Computed values

clean Pt(111) surface, Cl atom (in Cl4Ta; bonded to Ta, and to Pt of the surface; one of 2 alike) of the adsorbed product of the step TaCl5 → TaCl4* + Cl*, coverage 0.94 per nm² / r2SCAN+rVV10 (remark: the program warned about the relaxation's electronic state; the product may have lower forms) / chlorine–tantalum bond length 2.54 Å / d(Cl–Pt_surf) 2.39 Å / vertical distance above the highest heavy atom of the adsorbate-free surface 2.5 Å